Computed values

| compound | symmetry | case | functional | remark | result |
|---|---|---|---|---|---|
| reaction BHFCl⁺(g) → BFCl⁺(g) + H(g) | - | - | ωB97M-V//ωB97X-D3(BJ) | not checked against measurements | dissociation energy at 0 K 0.38 eV |
| sapphire (Al2O3) | - | F–Ge defect pair (F_O–Ge_Al), charge 0, atom: F with 3 Al at 1.79 to 2.08 Å, 1 O at 2.26 Å and 1 Ge at 2.33 Å, part of the defect | r²SCAN ΔSCF | such values missed their lab check, which had only other elements | core-level F 1s binding-energy shift (relative to F on O's site at charge +1) -1.33 eV; initial-state part of the F 1s shift (relative to F on O's site at charge +1) -1.33 eV; final-state (screening) part of the F 1s shift (relative to F on O's site at charge +1) 0.00 eV |
| wurtzite AlN | P63mc | Cl on N's site, charge -1, spin 1/2, about Cs symmetry, nucleus: N with 4 Al at 1.88 to 1.99 Å, 1.99 Å from the atom with the most spin, mean of 2 alike | PBEsol on HSE06 geometries | - | isotropic ¹⁴N hyperfine coupling a 11.5 MHz; axial ¹⁴N hyperfine coupling b (A∥ = a + 2b) 0.90 MHz; quadrupole coupling eQVzz/h of ¹⁴N -0.34 MHz; net spin on the atom (in its Voronoi cell) 0.026 electrons |
| otherwise clean Si(001)-2×1 with one P atom in the nearest like top site not bonded to the site | - | reaction PH2* → PH* + H* (decomposition of an adsorbed fragment; the group's H moves to a surface Si atom that is two bonds from its site, and its P atom bonds to a surface Si atom that is bonded to its site) at the two atoms of one dimer (Si-PH2 and Si-H), 2.36 nm² cell | r²SCAN+rVV10 | not checked against measurements; a bare dimer is flat rather than buckled in some state | reaction energy (to the product, at the best site found) -0.63 eV |
| gas-phase dissociation AlMe3(AsH3) → AlMe3 + AsH3 | - | - | ωB97M-V//ωB97X-D3(BJ) | not checked against measurements | bond dissociation energy at 0 K 0.30 eV |
| CH3C(O)CHC(CH2)O* + O* → CH2C(O)CHC(CH2)O* + OH* on Ru(10-15) | - | - | r²SCAN+rVV10//rev-vdW-DF2 | the same calculation in rev-vdW-DF2 missed its lab check | activation barrier from the separately adsorbed reactants 1.37 eV |
| amorphous InGaZnO4 | - | Zn atom (bonded to 4 O; 2.99 Å from the defect) at an O vacancy holding one H (charge +1; as H on metal; the missing O was bonded to 2 In, 1 Ga and 1 Zn; nearest metals Ga at 1.7 Å, In at 2.4 Å, Zn at 2.6 Å, In at 2.8 Å and Zn at 3.2 Å) | HSE06 on r²SCAN geometries | such values missed their lab check; a learned potential made the glass | quadrupole coupling C_Q of ⁶⁷Zn 18.2 MHz |
| diamond cubic Si | Fd-3m | Sc on Si's site, net spin 0 μB at charge +1 and 1 μB at charge 0, in a metastable form at charge +1 | r2SCAN meta-GGA | one charge would lose its carrier to a band; such values missed their lab check | emission width at 0 K (electron capture at charge +1) 0.07 eV |
| clean Mo(110) | - | reaction MoCl5 → MoCl4* + Cl* at a full inhibitor layer of methanethiol (bound by MeSH → CH3S* + ½ H2; 7.8 per nm²), less one molecule per cell,, 1.54 nm² cell | r²SCAN+rVV10 | not checked against measurements; from a constrained structure, not a true saddle; the adsorbed precursor is ionized, so this holds only at about one per cell; the inhibitors move aside, over an unknown barrier | activation barrier (from the adsorbed state) 0.91 eV |
| ethylenediamine-assisted reaction Si(OH)3-OSiH3 + H2O (aq, Si-O cleavage, SiO2 cluster model) | - | 3 further explicit waters, etchant at 1 mol/L, associative path | LC-ωPBE-D3(BJ)/SMD//B3LYP-D4 | this method missed its lab check | Gibbs energy of the reactant complex relative to the separated reactants (25 °C) -2.5 kJ/mol; Gibbs energy of the first transition state relative to the separated reactants (Si-O forms and 2 H transfers, 25 °C) 47.5 kJ/mol; Gibbs energy of the intermediate relative to the separated reactants (adduct, 25 °C) 26.0 kJ/mol; Gibbs energy of the second transition state relative to the separated reactants (Si-O breaks, 25 °C) 49.7 kJ/mol; Gibbs energy of the product complex relative to the separated reactants (25 °C) 7.6 kJ/mol |
| 2H-WSe2 | P6_3/mmc, #194 | K-for-W substitution | DD-RSH-CAM | - | highest stable charge 0.00 e; lowest stable charge -2 e |
| dried amorphous SiO2, with strained, exposed Si and 1.4 free OH per nm² | - | Cl atom (bonded to Mo; Cl-Mo 2.24 Å) of intact adsorbed MoOCl4, coverage 0.69 per nm² | HSE06 ΔSCF on r²SCAN+rVV10 geometries | not checked against measurements; one small patch, and a learned potential made the glass; the surface is metastable, as it has a lower form; at best metastable, as a reacted form is lower; less sure, as electrons probably drifted into a level that the hole pulls down | core-level Cl 2p3/2 binding-energy shift (relative to Cl bonded to Mo in gaseous MoOCl4) 0.29 eV |